- H-covered Si(001)-2×1 with rebonded SB steps, reaction GeH2(g) + H* → GeH3* (insertion in a surface bond) at a surface Si atom that is rebonded to a step, 4.73 nm² cell: r²SCAN+rVV10 (remark: not checked against measurements) adsorption energy before reaction, E(adsorbed) − E(separated) -1.05 eV, reaction energy with the separated reactants as the zero of energy, to the product -2.27 eV
- alpha-cristobalite SiO2 (101) surface, single silanol coverage 4.9 /nm², reaction Zn-O-H* + HfCl4 → Zn-O-HfCl3* + HCl (next cycle's ligand exchange; following O-H* + ZnMe2 → O-ZnMe* + CH4 and then O-ZnMe* + H2O → O-Zn(OH)* + CH4; the grafted Zn is bonded to one O and one OH of the surface), surface cell area 1.63 nm²: HSE06-D3(BJ)//r²SCAN+rVV10 (remark: not checked against measurements) adsorption energy before reaction, E(adsorbed) − E(separated) -2.08 eV, overall reaction energy, from separated reactants to separated products -0.43 eV, energy of the adsorbed products relative to the separated reactants, before desorption -0.76 eV, desorption energy E_des (gaseous product) 0.32 eV